Simulation summary

* TlBiSe2 (R-3m), under an applied pressure of 6 GPa: r2SCAN unit-cell parameter a 4.143 Å, lattice constant c 21.70 Å, crystal density 8.823 g/cm^3, average nearest-neighbor distance ⟨dNN⟩ 2.953 Å, shortest Se–neighbor distance in the first coordination shell 2.904 Å, d_max from Se to its first coordination shell 3.098 Å [experiment: TlBiSe2 (rhombohedral, R-3m) at ambient pressure: a = 4.24, c = 22.33 Å]